Relaxed structures from a DFT study of the step WF5* → WF4* + F* (earlier: WF6 dissociates at its bond to F) on bare Mo(110)

They can include metastable forms, forms that only their symmetry keeps from distorting, and reference structures, such as a clean host or a free molecule. Many lattices were held, and may come from another functional. Learned potentials proposed many of the starting structures, and made any amorphous part.

A slab (6 F, 64 Mo and 1 W atoms), relaxed in r2SCAN+rVV10 with the first 32 atoms held:
71
Lattice="10.8912 0 0 -3.6304 10.2683 0 0 0 20" pbc="T T F"
Mo 0.908 1.284 4.75
Mo 3.63 1.284 4.75
Mo 6.353 1.284 4.75
Mo 9.076 1.284 4.75
Mo 0 3.851 4.75
Mo 2.723 3.851 4.75
Mo 5.446 3.851 4.75
Mo 8.168 3.851 4.75
Mo -0.908 6.418 4.75
Mo 1.815 6.418 4.75
Mo 4.538 6.418 4.75
Mo 7.261 6.418 4.75
Mo -1.815 8.985 4.75
Mo 0.908 8.985 4.75
Mo 3.63 8.985 4.75
Mo 6.353 8.985 4.75
Mo 0 0 6.973
Mo 2.723 0 6.973
Mo 5.446 0 6.973
Mo 8.168 0 6.973
Mo -0.908 2.567 6.973
Mo 1.815 2.567 6.973
Mo 4.538 2.567 6.973
Mo 7.261 2.567 6.973
Mo -1.815 5.134 6.973
Mo 0.908 5.134 6.973
Mo 3.63 5.134 6.973
Mo 6.353 5.134 6.973
Mo -2.723 7.701 6.973
Mo 0 7.701 6.973
Mo 2.723 7.701 6.973
Mo 5.446 7.701 6.973
Mo 3.591 1.255 9.144
Mo 0.906 1.294 9.223
Mo 6.357 1.274 9.22
Mo 9.068 1.285 9.205
Mo -0.004 3.854 9.2
Mo 2.723 3.86 9.204
Mo 5.45 3.865 9.183
Mo 8.154 3.853 9.206
Mo -0.896 6.417 9.204
Mo 1.839 6.402 9.213
Mo 4.545 6.402 9.213
Mo 7.274 6.432 9.188
Mo -1.827 8.988 9.22
Mo 0.925 8.977 9.198
Mo 3.631 8.978 9.219
Mo 6.341 8.995 9.199
Mo 5.335 0.036 11.336
Mo 1.769 2.588 11.344
Mo 4.547 2.579 11.285
Mo 9.901 2.628 11.325
Mo -1.773 5.129 11.319
Mo 0.929 5.096 11.321
Mo -2.697 7.701 11.296
Mo -0.044 7.707 11.316
Mo 5.514 7.677 11.315
Mo -0.802 10.214 11.34
Mo 10.798 0.04 11.374
Mo 7.294 2.56 11.409
Mo 6.374 5.2 11.352
Mo 2.769 7.657 11.357
Mo 4.624 10.229 11.374
Mo 3.58 5.181 11.464
F 1.535 0.84 12.787
F 3.025 9.471 12.794
W 5.235 3.513 13.482
F 6.398 5.116 13.5
F 6.956 2.599 13.685
F 3.84 4.867 13.729
F 4.338 2.291 14.552

A slab (6 F, 64 Mo and 1 W atoms), relaxed in rev-vdW-DF2 with the first 32 atoms held:
71
Lattice="10.8912 0 0 -3.6304 10.2683 0 0 0 20" pbc="T T F"
Mo 0.908 1.284 4.75
Mo 3.63 1.284 4.75
Mo 6.353 1.284 4.75
Mo 9.076 1.284 4.75
Mo 0 3.851 4.75
Mo 2.723 3.851 4.75
Mo 5.446 3.851 4.75
Mo 8.168 3.851 4.75
Mo -0.908 6.418 4.75
Mo 1.815 6.418 4.75
Mo 4.538 6.418 4.75
Mo 7.261 6.418 4.75
Mo -1.815 8.985 4.75
Mo 0.908 8.985 4.75
Mo 3.63 8.985 4.75
Mo 6.353 8.985 4.75
Mo 0 0 6.973
Mo 2.723 0 6.973
Mo 5.446 0 6.973
Mo 8.168 0 6.973
Mo -0.908 2.567 6.973
Mo 1.815 2.567 6.973
Mo 4.538 2.567 6.973
Mo 7.261 2.567 6.973
Mo -1.815 5.134 6.973
Mo 0.908 5.134 6.973
Mo 3.63 5.134 6.973
Mo 6.353 5.134 6.973
Mo -2.723 7.701 6.973
Mo 0 7.701 6.973
Mo 2.723 7.701 6.973
Mo 5.446 7.701 6.973
Mo 3.599 1.244 9.147
Mo 0.908 1.289 9.218
Mo 6.362 1.275 9.219
Mo 9.064 1.287 9.208
Mo -0.002 3.852 9.194
Mo 2.724 3.858 9.2
Mo 5.45 3.863 9.171
Mo 8.154 3.86 9.201
Mo -0.895 6.419 9.199
Mo 1.838 6.409 9.217
Mo 4.553 6.403 9.197
Mo 7.274 6.435 9.187
Mo -1.833 8.988 9.22
Mo 0.913 8.983 9.185
Mo 3.624 8.991 9.215
Mo 6.333 9.004 9.193
Mo 1.765 2.581 11.336
Mo 4.541 2.572 11.274
Mo 9.909 2.627 11.316
Mo -1.764 5.144 11.31
Mo 0.913 5.087 11.316
Mo 6.368 5.21 11.343
Mo 2.729 7.632 11.287
Mo -2.718 7.708 11.283
Mo -0.024 7.713 11.311
Mo 5.455 7.718 11.307
Mo -0.797 10.214 11.344
Mo 10.8 0.048 11.369
Mo 5.366 0.06 11.376
Mo 7.291 2.613 11.393
Mo 3.626 5.133 11.442
Mo 4.595 10.208 11.396
F 1.552 0.833 12.813
F 3.118 10.079 12.966
W 5.269 3.572 13.467
F 6.42 5.206 13.502
F 7 2.651 13.677
F 3.82 4.889 13.725
F 4.371 2.304 14.506

A slab (6 F, 64 Mo and 1 W atoms), relaxed in PBEsol with the first 32 atoms held:
71
Lattice="10.8912 0 0 -3.6304 10.2683 0 0 0 20" pbc="T T F"
Mo 0.908 1.284 4.75
Mo 3.63 1.284 4.75
Mo 6.353 1.284 4.75
Mo 9.076 1.284 4.75
Mo 0 3.851 4.75
Mo 2.723 3.851 4.75
Mo 5.446 3.851 4.75
Mo 8.168 3.851 4.75
Mo -0.908 6.418 4.75
Mo 1.815 6.418 4.75
Mo 4.538 6.418 4.75
Mo 7.261 6.418 4.75
Mo -1.815 8.985 4.75
Mo 0.908 8.985 4.75
Mo 3.63 8.985 4.75
Mo 6.353 8.985 4.75
Mo 0 0 6.973
Mo 2.723 0 6.973
Mo 5.446 0 6.973
Mo 8.168 0 6.973
Mo -0.908 2.567 6.973
Mo 1.815 2.567 6.973
Mo 4.538 2.567 6.973
Mo 7.261 2.567 6.973
Mo -1.815 5.134 6.973
Mo 0.908 5.134 6.973
Mo 3.63 5.134 6.973
Mo 6.353 5.134 6.973
Mo -2.723 7.701 6.973
Mo 0 7.701 6.973
Mo 2.723 7.701 6.973
Mo 5.446 7.701 6.973
Mo 3.597 1.241 9.124
Mo 5.451 3.864 9.143
Mo 0.905 1.29 9.192
Mo 6.361 1.275 9.196
Mo 9.061 1.289 9.186
Mo -0.002 3.852 9.17
Mo 2.723 3.857 9.176
Mo 8.153 3.862 9.176
Mo -0.894 6.42 9.175
Mo 1.839 6.406 9.194
Mo 4.554 6.402 9.173
Mo 7.276 6.437 9.163
Mo -1.834 8.988 9.195
Mo 0.914 8.982 9.161
Mo 3.623 8.99 9.19
Mo 6.332 9.004 9.168
Mo 4.542 2.57 11.222
Mo 2.729 7.629 11.232
Mo -2.718 7.706 11.229
Mo 10.804 0.049 11.311
Mo 5.371 0.06 11.32
Mo 1.763 2.579 11.282
Mo 7.282 2.625 11.348
Mo 9.91 2.628 11.262
Mo -1.761 5.142 11.256
Mo 0.912 5.086 11.262
Mo 6.372 5.213 11.292
Mo -0.023 7.713 11.254
Mo 5.452 7.724 11.252
Mo -0.805 10.218 11.285
Mo 4.589 10.208 11.339
Mo 3.637 5.125 11.392
F 1.544 0.825 12.732
F 3.123 10.094 12.89
W 5.28 3.594 13.389
F 6.421 5.215 13.431
F 7.001 2.678 13.605
F 3.839 4.902 13.649
F 4.403 2.353 14.457
